Simulation summary

With rVV10, we obtain for TiSnSe2Te2 (P2/m) a density of states N(E) averaged over approximately EF ± 0.2 eV of 0.534 states/eV per atom, a Hill shear modulus of 10.93 GPa, a Young's modulus (Voigt–Reuss–Hill average) of 29.66 GPa and a ν_VRH of 0.357.
With r2SCAN+rVV10, we obtain for Mo₄AlGeC₂ (P-6m2) (under biaxial strain of +2.4% in the (10-10) plane) a density of states N(E) averaged over approximately EF ± 0.2 eV of 0.565 states/eV per atom, an E_strain of 17.98 meV atom⁻¹ and a mean in-plane normal stress in the tension-positive convention of 8.684 GPa.
With HISS, we obtain for UCuSb₂ (P4/nmm) a density of states N(E) averaged over approximately EF ± 0.2 eV of 0.320 states/eV per atom, a spin polarization near EF of 31.75 % and a maximum local spin moment of 2.114 μ_B.
Calculations on Ni₂Te₃ (R-3) with r²SCAN yield a density of states N(E) averaged over approximately EF ± 0.2 eV of 0.537 states/eV per atom.